First-principles data

formula & space group & system & theory & remark & result & observed \\
\hline
ε-MoO$_{3}$ & - & two-dimensional structure, 3-layer & vdW-DF-C09 & - & conduction band minimum below the vacuum level 6.36 eV & MoO3 (Pnma): electron affinity = 6.4 eV \\
orthorhombic ordered AlP$_{0.8}$As$_{0.2}$ & Imm2 & (100) facet, 5.8-Å-thick slab & GGA-PBEsol & - & ionization energy 5.52 eV & - \\
orthorhombic Ta$_{2}$Ti$_{3}$Si$_{3}$ & Ama2 & substitutional scandium impurity at the tantalum site (15-fold site), Sc doping level: 12.5% & GGA-PBEsol & - & N(E) within ~0.4 eV of E$_{F}$ 0.704 states/eV per atom & - \\
rhombohedral perovskite NbKO$_{3}$ & - & - & GGA-PBE & - & theoretical widest band gap in the vicinity of the Fermi level 2.295 eV; theoretical energy of the lowest unoccupied state relative to the highest occupied state 2.295 eV & - \\
BiAsO4 & I41/a & (001) surface, 11.9 Å film & GGA-PBE & - & mean NN distance 1.852 angstrom; film thickness t from the outermost nuclear positions 10.70 angstrom; minimum distance between any two atoms 1.713 angstrom & - \\
monoclinic RuOsAs$_{4}$ & P2/m & (110) facet, 10.6-Å-thick slab & HSE & - & theoretical band gap 0.00 eV & - \\
Ni3IrGe2Si2 & I4mm & - & r²SCAN & - & formation enthalpy -0.30 eV per atom & - \\
cubic ordered K$_{0.5}$Rb$_{0.5}$Au & Fm$\bar{3}$m & - & PET-MAD-S 1.6 (machine-learned potential) & - & atomic volume 31.8 Å³ per atom & - \\
monoclinic Mo$_{6}$Li$_{2}$P$_{3}$Cl$_{3}$ & Pm & two-dimensional structure, 2-layer & PBE+D3(BJ) & doubtful & cleavage energy 0.43 J m⁻² & - \\
Al2Cu & - & (110) film, about 8 Å thick, with Sn for the outermost Al & GGA-PBE & - & theoretical band gap 0.00 eV & - \\
tetragonal WSi$_{2}$ & I4/mmm & (001) facet, 7.9-Å-thick slab & PW91 & doubtful: it includes the strain energy of another functional's geometry & E$_{surf}$ 2.35 J m⁻² & - \\
PdSn & Pnma & (100) surface, 6.2 Å film & GGA-PBE & - & E$_{vac}$ − E$_{F}$ 4.20 eV & - \\